[DFT-PBEsol] ordered In0.5Ga0.5Sb0.5As0.5 (P3m1, no. 156): crystal density = 5.544 g cm⁻³, avg. NN distance r_NN = 2.610 Å, lattice parameter a = 4.294 Å, unit cell dimension c = 7.152 Å, average Sb-site bond length (4 nearest neighbors) = 2.718 Å
[DFT-PBE] Zr2SiN4 (Cc, no. 9): crystal density = 5.213 g cm⁻³, avg. NN distance r_NN = 1.889 Å, lattice parameter a = 6.850 Å, unit-cell parameter b = 10.55 Å, unit cell dimension c = 5.796 Å, interaxial angle β in the conventional cell = 125.8 deg
[DFT-PBE] otavite (CdCO3) (R-3c, no. 167): crystal density = 4.772 g cm⁻³, avg. NN distance r_NN = 1.504 Å, lattice parameter a = 4.998 Å, unit cell dimension c = 16.64 Å, average Cd-site bond length (6 nearest neighbors) = 2.335 Å [expt.: density = 4.96 g/cm³ (otavite, calcite type, specific gravity), a = 4.92, c = 16.298 Å (calcite type (otavite), 299 K, X-ray diffraction)]
[DFT-PBEsol] ordered In0.75Al0.25As0.75P0.25 (R3m, no. 160): crystal density = 4.984 g cm⁻³, avg. NN distance r_NN = 2.527 Å, lattice parameter a = 4.196 Å, unit cell dimension c = 41.11 Å, average P-site bond length (4 nearest neighbors) = 2.511 Å
[PBE+D3(BJ)] MoAs2 (I4/mmm, no. 139): crystal density = 8.680 g cm⁻³, avg. NN distance r_NN = 2.735 Å, lattice parameter a = 3.349 Å, unit cell dimension c = 8.387 Å, average Mo-site bond length (8 nearest neighbors) = 2.735 Å
[DFT-PBEsol] Ce2GdO3 (P-3m1, no. 164): crystal density = 9.200 g cm⁻³, avg. NN distance r_NN = 2.420 Å, lattice parameter a = 3.445 Å, unit cell dimension c = 8.526 Å, average Gd-site bond length (6 nearest neighbors) = 2.394 Å
[DFT-PBEsol] ordered Na0.5Li0.5Se (P63/mmc, no. 194): crystal density = 3.505 g cm⁻³, avg. NN distance r_NN = 2.638 Å
[DFT-PBEsol] TiTaAlC (P-6m2, no. 187): crystal density = 8.032 g cm⁻³, avg. NN distance r_NN = 2.301 Å, lattice parameter a = 3.046 Å, unit cell dimension c = 13.78 Å, average Ta-site bond length (3 nearest neighbors) = 2.172 Å